When Ca8Pd2Pt in Cm, #8 is calculated with r2SCAN, the mean Bader effective charge Q_B of Ca is 1.10 e, the mean Bader effective charge Q_B of Pd is -2.89 e and the mean Bader effective charge Q_B of Pt is -2.97 e. When FeNi5Al6 in Cmmm, #65 is calculated with r2SCAN, the mean Bader effective charge Q_B of Fe is -2.03 e, the mean Bader effective charge Q_B of Ni is -1.83 e and the mean Bader effective charge Q_B of Al is 1.86 e.